{"compound": "thermal ALD of NiAl on Al/Ni-terminated NiAl(110) from Ni(dmap)2, then Al(CH3)2Cl, then H2", "system": "doses: 10 Pa for 2 s then 100 Pa for 10 s then 100 Pa for 10 s, with 5 s purges, dmap: 1-dimethylamino-2-propoxide", "method": "a mean-field microkinetic model on r²SCAN+rVV10//rev-vdW-DF2 (worse than guessing on published processes)", "remark": "this model missed its lab check; growth from the precursor alone may be false; the model has no sink for the precursor's carbon, so any that stays limits growth; no growth of NiAl, with solid Al2O3 favoured; that may be false, as this functional puts deposition too far uphill; the co-reactant alone keeps depositing its own metal; a gap in growth may be false, as a full layer can jam in the model", "net number of Al atoms deposited per unit area per cycle at 300 °C [atoms/nm²]": 0.77, "net number of Ni atoms deposited per unit area per cycle at 300 °C [atoms/nm²]": 0.00}
{"compound": "thermal ALD of TiAl on Al-terminated γ-TiAl(110) from Ti(CH3CH(CH3)O)4, then Al(CH3)3", "system": "doses: 10 Pa for 2 s then 100 Pa for 10 s, with 5 s purges", "method": "a mean-field microkinetic model on r²SCAN+rVV10//rev-vdW-DF2 (worse than guessing on published processes)", "remark": "this model missed its lab check; the model has no sink for the precursor's carbon, so any that stays limits growth; saturation is unsure, as dense layers rebuild the surface; the slab's lower magnetic state isn't used; the cycles deposit an excess of the co-reactant's metal, with solid C favoured; the co-reactant alone keeps depositing its own metal", "net number of Al atoms deposited per unit area per cycle at 400 °C [atoms/nm²]": 8.3}